Computed values

Formula	Symmetry	Theory	Result
TiSiSb	P4/nmm	DFT-r2SCAN	smallest silicon–silicon separation d_min 2.56 Å; first-neighbor distance r(Ti–Si) 2.68 Å; first-neighbor distance r(Ti–Sb) 2.82 Å
CaMg11Zn intermetallic	C2/m, No. 12	DFT-r2SCAN	first-neighbor distance r(Mg–Zn) 2.86 Å; smallest magnesium–magnesium separation d_min 2.89 Å; first-neighbor distance r(Ca–Mg) 3.60 Å
Na2PaS3 (sodium protactinium sulfide)	C2/m, No. 12	DFT-r2SCAN	first-neighbor distance r(Pa–S) 2.74 Å; first-neighbor distance r(Na–S) 2.83 Å
Mg2RhSi3 (magnesium rhodium silicide)	P63/mmc, No. 194	DFT-r2SCAN	first-neighbor distance r(Rh–Si) 2.36 Å; first-neighbor distance r(Mg–Si) 2.72 Å; first-neighbor distance r(Mg–Rh) 2.73 Å